Crystal & Case & Method & Remark & Result \\
\hline
the gas-phase dissociative electron attachment e⁻ + RhCp(C2Me2) → Rh(C2Me2)⁻ + Cp & C2Me2: 2-butyne & r2SCAN-D4//ωB97X-D3(BJ) & not checked against measurements & minimum energy thermochemically required for the reaction at 0 K 3.29 eV \\
decomposition of surface-bound SiH$_{2}$SiH$_{2}$ to 2 surface-bound SiH$_{2}$ fragments on the Mo(111) facet & - & optB88-vdW//rev-vdW-DF2 & the same calculation in rev-vdW-DF2 missed its lab check; the barrier may be too low, as DFT didn't follow the whole path; the saddle is mainly another motion than the bond's breaking & forward activation barrier from the adsorbed reactant 0.64 eV \\
α-Al$_{2}$O$_{3}$(0001) (hydroxylated, bridging OH: 15.3 nm⁻²) & band of the O-H stretch of hydrogen-bonded OH bonded to two Al (one mode per cell) at the reacting site after the step O-H* + SiMe2(NMe2)2 → O-SiMe2(NMe2)* + HNMe2, cell covering 1.4 square nanometres & r2SCAN+rVV10 & such values missed their lab check in r2SCAN+rVV10; the product may have lower forms; rough for a hydrogen-bonded group & Morse-corrected vibrational frequency 2854 cm⁻¹ \\
bare TiN(100) surface & surface Ti atom (bonded to 5 N, and to O of the adsorbate; level with the adsorbate-free surface's top heavy atom; one of 2 alike) beside intact adsorbed CO2, adsorption density 0.86 nm⁻² & RPBE ΔSCF on r2SCAN+rVV10 geometries & its lab check passed, but had no case like this & XPS chemical shift of Ti 2p3/2 from the substrate component 0.26 eV \\